Calculated properties

| formula | space group | system | functional | remark | result |
|---|---|---|---|---|---|
| Fe5GaAl2 | P4/mmm | - | OFR2 | doubtful: it includes the strain energy of another functional's geometry | formation enthalpy -0.15 eV per atom |
| tetragonal Mg1 Na2 S4 Sn1 | I-4 | at the lattice parameters of MgNa2SnSe4 | PET-OMat-S (machine-learned potential) | doubtful: it relaxed to a cell whose proportions differ from the given one's by over 8% | VRH shear modulus G 11.95 GPa; Young's modulus (Voigt–Reuss–Hill average) 28.44 GPa; C11 32.49 GPa; C12 5.09 GPa; C13 10.75 GPa; C33 20.41 GPa |
| tetragonal Ca1 Co8 Sn4 Sr1 | I422 | - | SevenNet-0 (machine-learned potential) | without LO-TO splitting | maximum zone-center phonon frequency (no LO-TO splitting) 226 1/cm |
| CsPtO6I | P312 | - | r2SCAN meta-GGA | - | C33 61.05 GPa; C44 12.68 GPa; Poisson's ratio νH in the Hill approximation 0.317; polycrystalline longitudinal sound velocity 3.991 km s⁻¹; transverse elastic wave velocity in the polycrystal 2.064 km s⁻¹; Debye temperature from elastic constants 263.6 K |
| tetragonal P5 Ta4 | I4/m | - | SevenNet-l3i5 (machine-learned potential) | - | VRH shear modulus G 36.27 GPa; Young's modulus (Voigt–Reuss–Hill average) 99.17 GPa; C11 198.6 GPa; C12 150.8 GPa; C13 45.56 GPa; C33 244.9 GPa |
| HfCuSiP | P4/nmm | - | r2SCAN meta-GGA | - | volumetric mass density 8.416 g/cm^3; mean NN distance 2.504 angstrom; a-axis length 3.548 angstrom; c-axis length 9.438 angstrom; average Hf-site bond length (12 nearest neighbors) 2.864 angstrom |
| rhombohedral Li7 Nb1 O6 | R3 | - | rVV10 | doubtful: it includes the strain energy of another functional's geometry | formation enthalpy -2.35 eV per atom |
| PdSe2 | Pa-3 | - | PBEsol+DMFT | - | largest persistent d-electron local moment in the paramagnet 0.079 μB; largest equal-time local magnetic moment of any d shell 0.894 μB; mass enhancement factor 1.090 |
| orthorhombic Hg1 Pb1 Se4 Sn2 | Imma | ordering with Imma symmetry, 46% of pairs unlike | DFT (PBEsol) | - | formation enthalpy -0.37 eV per atom |
| tetragonal Al5 Ni2 Pt2 Ru1 | P4mm | - | DFT (PBEsol) | - | DOS near EF (about ±0.2 eV) 0.376 states/eV per atom |
| LaPd2Ga | P63/mmc | - | BLYP | - | atomic volume 22.2 Å³ per atom |
| C4Br4S3 | P-1 | -1.5% biaxial strain in the (010) plane | HSE06+D3 | - | a-axis length 8.015 angstrom; b lattice parameter 8.370 angstrom; c-axis length 9.011 angstrom; volumetric mass density 2.848 g/cm^3; mean NN distance 1.706 angstrom; min. Br–1NN distance 1.848 angstrom |
| Pd7Ge | Fm-3m | -1.2% biaxial strain in the (001) plane | PET-OMat-S (machine-learned potential) | - | atomic volume 15.2 Å³ per atom |
| cubic Ir1 Li1 Si1 Zr1 | F-43m | - | MACE-MPA-0+D3(BJ) (machine-learned potential) | - | atomic volume 14.4 Å³ per atom |
| trigonal In1 Te2 | P-3m1 | (10-10) biaxial strain, ε = -0.5% | EV93 | - | DOS near EF (about ±0.2 eV) 0.589 states/eV per atom; Fermi velocity averaged over the Fermi surface 7.005 10⁵ m/s |
| monoclinic Co1 Mo1 Ru1 | P21/m | - | MACE-MPA-0 (machine-learned potential) | - | minimum optical phonon frequency ω_min at the Γ point (imaginary modes negative) 109.3 1/cm |
| hexagonal Ag2 Nb1 | P6/mmm | - | BLYP | - | atomic volume 18.4 Å³ per atom |
| monoclinic Ag5 La1 Se4 | C2/m | (100) biaxial strain, ε = +0.8% | HSE06 hybrid DFT | - | calculated bandgap energy 0.62 eV |
| orthorhombic Lu1 O1 P1 V1 | Pmma | (100) biaxial strain, ε = -1% | DFT (PBEsol) | - | largest atomic spin magnetic moment 1.646 μB; strain energy 2.528 meV per atom; avg. in-plane stress (+ = tension) -2.539 GPa |
| tetragonal Au1 In2 Pd11 Sc2 | I4/mmm | - | DFT (PBEsol) | - | volumetric mass density 11.21 g/cm^3; mean NN distance 2.793 angstrom; a-axis length 5.632 angstrom; c-axis length 15.76 angstrom; average Pd-site bond length (12 nearest neighbors) 2.807 angstrom |
| monoclinic Ge1 Mn2 Si1 | P21 | +1.6% equibiaxial strain in (001), other strain components zero | DFT (PBEsol) | - | mean NN distance 2.323 angstrom; min. Ge–1NN distance 2.350 angstrom; longest Ge bond length in the first coordination shell 2.881 angstrom |
| rhombohedral Hg4 Mg3 Se2 Te5 | R3m | +1.6% axial strain in the [0001] direction | PET-OMat-S (machine-learned potential) | - | atomic volume 33.9 Å³ per atom |
| monoclinic Al4 O8 Si1 | C2/m | (001) biaxial strain, ε = -3.6% | DFT (PBEsol) | - | atomic volume 9.1 Å³ per atom |
| tetragonal Co2 Hf1 Ir2 Tl2 Zr1 | P-4m2 | - | PBEsol+SOC | - | magnetization M 0.26 Bohr magnetons per atom |